* cubic Laves phase SrIr$_{2}$: DFT (PBE) minimum optical phonon frequency ω$_{min}$ at the Γ point (imaginary modes negative) -31.94 cm-1
* antiperovskite Ca3NBi (Pm-3m): SevenNet-0 (machine-learned potential) minimum optical phonon frequency ω$_{min}$ at the Γ point (imaginary modes negative) 79.35 cm-1
* ZrN (P63/mmc): DFT (PBEsol) minimum optical phonon frequency ω$_{min}$ at the Γ point (imaginary modes negative) 177.5 cm-1
* Ge1 Si1 (R-3m, #166), +2% biaxial strain in the (0001) plane, other dimensions held: Tersoff (force field) minimum optical phonon frequency ω$_{min}$ at the Γ point (imaginary modes negative) 139.1 cm-1
* Ba1 Hf1 O6 Sr1 Ti1 (P4$_{2}$/mmc, #131): DFT (PBEsol) minimum optical phonon frequency ω$_{min}$ at the Γ point (imaginary modes negative) -266.1 cm-1
* Cs1 I2 Rb1 (P-3m1, #164), on the lattice of CsRbBr2: MACE-MPA-0 (machine-learned potential) minimum optical phonon frequency ω$_{min}$ at the Γ point (imaginary modes negative) 62.76 cm-1
* N3 P1 Sn1 (Amm2, #38): PET-OMAD-S (machine-learned potential) minimum optical phonon frequency ω$_{min}$ at the Γ point (imaginary modes negative) -60.26 cm-1
* As1 Ga3 N1 P1 (Imm2, #44): DFT (PBEsol) minimum optical phonon frequency ω$_{min}$ at the Γ point (imaginary modes negative) 72.08 cm-1